Simulation summary

Within PET-MAD-S 1.6 (machine-learned potential), GaAl2PAs2 (I-4m2) (+2% uniaxial deformation along [001]) is found to have a mean lattice thermal conductivity at 300 K of 33.80 W/(m K), a lattice thermal conductivity across the c axis at 300 K of 38.10 W/(m K) and a mean lattice thermal conductivity at 300 K with a single isotope of each element of 34.27 W/(m K).